Computed values

Within scalar-relativistic r2SCAN, an isolated system of one neutral beryllium atom and one neutral sulfur atom (lowest-lying state found, rV(r)/(Z_1Z_2) in atomic units) (remark: not checked against measurements) is found to have a screening function at r = 0.07 Å of 0.634, a screening function at r = 0.1 Å of 0.539, a screening function at r = 0.125 Å of 0.475, a screening function at r = 0.15 Å of 0.422, a screening function at r = 0.2 Å of 0.344 and a screening function at r = 0.25 Å of 0.286.
Within r2SCAN+rVV10, atomic Cl adsorbed on bare cubic TaN(100), distorted (coverage of 0.65 nm⁻²) (remark: the thin slab distorts; the surface is metastable, as it has a lower form) is found to have a shortest Cl_ads–Ta_surf bond distance of 2.40 Å.
Within rev-vdW-DF2//r2SCAN+rVV10, a neutral Sn atom on Si's site in clean Ge-terminated Si(001)-(2×1) (2.36 nm² surface cell) (remark: r2SCAN+rVV10 missed its lab check) is found to have an E_seg, 9th → 2nd layer (negative if favorable) of -0.44 eV, a segregation energy from the ninth to the third atomic layer (between the dimer rows), negative if favourable of -0.26 eV, a segregation energy from the ninth to the third atomic layer (under a dimer row), negative if favourable of -0.21 eV, a fourth-layer segregation energy between the dimer rows, referenced to the ninth layer, negative if favourable of -0.19 eV, a segregation energy from the ninth to the fourth atomic layer (under a dimer row), negative if favourable of 0.01 eV and a segregation energy from layer 9 to layer 6, negative if favorable of -0.02 eV.
Rh(CH3)F5(ads) → RhF5(ads) + CH3(ads) on Rh(111) was studied in harmonic transition-state theory on r2SCAN+rVV10//rev-vdW-DF2 (remark: the same calculation in rev-vdW-DF2 missed its lab check on barriers; the energy of spin polarization is rev-vdW-DF2's; may be too high, as its change with spin is borrowed; a much lower path may exist; the slab's lower magnetic state isn't used), where its base-10 logarithm of the forward reaction rate constant in s⁻¹ at 200 °C equals 0.3, its base-10 logarithm of the forward reaction rate constant in s⁻¹ at 300 °C equals 2.3 and its base-10 logarithm of the forward reaction rate constant in s⁻¹ at 400 °C equals 3.7.
Within PBEsol ΔSCF on r2SCAN+rVV10 geometries, a Cl atom (bonded to B, and to Mg of the surface; one of 3 alike) of intact adsorbed BCl3 on clean MgO(100) (surface coverage 0.71 nm⁻²) (remark: not checked against measurements; a bond of the surface opens) is found to have a ΔEB(Cl 2p3/2) relative to B-bonded Cl in BCl3 gas of -3.05 eV.
The reaction OH* + H2 → H* + H2O on amorphous MoO3 with 4.1 OH per nm² (a model of molybdenum's native oxide) (1.46 nm² cell) was studied in optB88-vdW//r2SCAN+rVV10 (remark: not checked against measurements; one patch of a glass that a learned potential made; other bonds change too), where its reaction energy including product desorption, relative to the separated reactants equals 1.97 eV and its energy of desorption of the volatile product equals 0.88 eV.
CH2CHCHC adsorbed on Ni(111) was studied in r2SCAN+rVV10//rev-vdW-DF2 (remark: the same calculation in rev-vdW-DF2 missed its lab check), where its formation energy referenced to gas-phase CH4 and H2 equals 4.27 eV.
Within LDA, Y-doped wurtzite Al0.67Sc0.33N with Y on 16.7% of cation sites ((0001) film, +2% epitaxial strain, one Al24Sc16Y8N48 SQS supercell, single-domain state) (remark: the same calculation in r2SCAN+rVV10 missed its lab check) is found to have a substrate-clamped piezoelectric constant d33,f in the out-of-plane direction of 32.14 pm/V.
Within LAK on r2SCAN geometries, an O atom (bonded to 2 In and 1 Zn; 3.19 Å from the defect) at interstitial H (charge -1; as a hydroxyl; nearest metals Zn at 2.5 Å, In at 2.6 Å, In at 2.7 Å, Zn at 2.8 Å and In at 2.8 Å) in amorphous In-Zn oxide (In:Zn = 1:1) (remark: such values missed their lab check; a learned potential made the glass; it may ionize in a larger cell; metals trap two of the electrons, and in HSE06 such forms are almost never as stable as charge +1; includes a lasting rearrangement of the glass) is found to have a ¹⁷O quadrupolar coupling constant C_Q of 3.45 MHz.
the gas-phase reaction PdCp2 → PdCp + Cp was studied in a collision-limit estimate on PBE0-D3(BJ) (remark: not checked against measurements; a ground state's spin is unsure; a structure keeps a stray imaginary mode), where its log10 of the upper limit to the high-pressure-limit rate constant (s⁻¹) at 200 °C equals -7.5, its log10 of the upper limit to the high-pressure-limit rate constant (s⁻¹) at 300 °C equals -2.7 and its log10 of the upper limit to the high-pressure-limit rate constant (s⁻¹) at 400 °C equals 0.7.
Within r2SCAN+rVV10, the band of the Si-H stretch of SiH2 bonded to Cl and O (2 modes per cell) at the reacting site after the step O-H* + SiH2Cl2 → O-SiH2Cl* + HCl on hydroxylated α-Al2O3(0001), with 15.3 bridging OH per nm² (1.4 nm² cell) (remark: such values missed their lab check in r2SCAN+rVV10; the product may have lower forms) is found to have a harmonic wavenumber of the lowest mode in the band of 2214 cm-1, a highest harmonic frequency in the band of 2243 cm-1, a harmonic vibrational frequency for an electric field normal to the surface of 2241 cm-1 and a harmonic IR band position for light polarized parallel to the surface of 2225 cm-1.
Within r2SCAN on r2SCAN+rVV10 geometries, one H2 molecule in hydrogenated amorphous carbon (a-C:H, 36 at.% H, C96H54 cell) (at the migration bottleneck of one glass model, centred 1.87 Å from the nearest atom before gas insertion, tightest contact 1.81 Å from guest H to host H) (remark: the same calculation in r2SCAN+rVV10 missed its lab check on average over such films; the glass is a bond-switching model) is found to have a permeation energy barrier ΔE_perm (top of the easiest pathway through the glass, with the free gas as zero) of 0.44 eV and a percolation barrier for diffusion through the glass, measured from the deepest site of 0.49 eV.